First-principles data

Compound & System & Functional & Remark & Net spin moment (charge state -2) [μB] & Shortest distance across the vacancy, C-C (charge state -2) [Å] \\
\hline
V_Si near the interface of 4H-SiC with SiO2 on both polar c-plane faces & SiO2/4H-SiC(0001) (Si face) interface 1, site in the 4H-SiC 5.8 Å from the interface, 4 C neighbours & HSE06 & one site in one model & 0.00 & 3.28 \\